| formula | space group | functional | result |
|---|---|---|---|
| orthorhombic CoHfPtRh | Pmmm | r2SCAN + SOC | Rh orbital moment for magnetization along the c axis 0.022 μ_B; Pt orbital moment for magnetization along the c axis 0.010 μ_B |
| hexagonal GaMnRh | P6_3/mmc | r2SCAN + SOC | Mn orbital moment for magnetization along the c axis 0.012 μ_B; Ga orbital moment for magnetization along the c axis 0.001 μ_B; mL(Mn) with spins along the a direction 0.014 μ_B; mL(Ga) with spins along the a direction 0.003 μ_B |
| MnNiPd2 | I4/mmm | r2SCAN + SOC | orbital moment μL of Mn with magnetisation parallel to [110] 0.016 μ_B; Mn orbital moment for magnetization along the c axis 0.014 μ_B |
| monoclinic Cl4CsMnTl | P2_1/m | r2SCAN + SOC | Mn orbital moment for magnetization along [1 0 0.18] 0.005 μ_B; m_orb(Mn) for M ∥ b 0.005 μ_B |
| trigonal CsO6RhTe | P312 | r2SCAN + SOC | Rh orbital moment for magnetization along the c axis 0.007 μ_B; O orbital moment for magnetization along the c axis 0.006 μ_B; mL(Rh) with spins along the a direction 0.049 μ_B; mL(O) with spins along the a direction 0.005 μ_B |
| orthorhombic CsMnS3Y | Cmcm | r2SCAN + SOC | Mn orbital moment for magnetization along [0.10 1 0] 0.008 μ_B; Mn orbital moment for magnetization along the c axis 0.005 μ_B |
| tetragonal CGa2Mn2Y | P4/mmm | r2SCAN + SOC | Mn orbital moment for magnetization along the c axis 0.006 μ_B; Ga orbital moment for magnetization along the c axis -0.003 μ_B; mL(Mn) with spins along the a direction 0.008 μ_B; mL(Ga) with spins along the a direction -0.001 μ_B |
| hexagonal B2Mn3Zr | P6/mmm | r2SCAN + SOC | Mn orbital moment for magnetization along the c axis 0.015 μ_B; mL(Zr) with spins along the a direction -0.015 μ_B; mL(Mn) with spins along the a direction 0.010 μ_B |
| CrCuAu6 | P4/mmm | r2SCAN + SOC | Cr orbital moment for magnetization along the c axis -0.030 μ_B; mL(Cr) with spins along the a direction -0.028 μ_B |